Calculated properties

## perovskite polymorph of SrTiO3, (110) film clamped to the lattice of BaSnO3, space group Cc, pseudocubic axes a ≤ b
PBEsol results
remark: not checked against measurements; the cell is polar, so this may be a frozen ferroelectric's response; omits the quantum motion that keeps real SrTiO3 non-polar
polarization estimated from nominal ionic charges: 42.6 μC/cm2

## perovskite SrTiO3, (001) film at -2% biaxial strain, space group I4cm, pseudocubic axes a ≤ b
PBEsol results
remark: not checked against measurements; the cell is polar, so this may be a frozen ferroelectric's response; omits the quantum motion that keeps real SrTiO3 non-polar
polarization estimated from nominal ionic charges: 16.3 μC/cm2

## perovskite-phase SrTiO3 with Ba occupying 4 of the Sr sites in 8 formula units, one quasi-random cell, (001) film at +2% biaxial strain, space group Ama2, pseudocubic axes a ≤ b
r²SCAN+rVV10 results
remark: not checked against measurements; for one orientation of the dopants; the cell is polar, so this may be a frozen ferroelectric's response; omits the quantum motion that keeps real SrTiO3 non-polar; includes local shifts around the defects
polarization estimated from nominal ionic charges: 26.9 μC/cm2

## (Ta, N) co-doped rutile TiO2 with 1 Ta replacing Ti and 1 N replacing O in 8 formula units, lowest-energy configuration found, relaxed to zero stress, space group Cm, parent rutile axes with a ≤ b
r²SCAN+rVV10 results
remark: not checked against measurements; the cell is polar, so this may be a frozen ferroelectric's response; undoped rutile TiO2 comes out much too soft; includes local shifts around the defects
polarization estimated from nominal ionic charges: 3.3 μC/cm2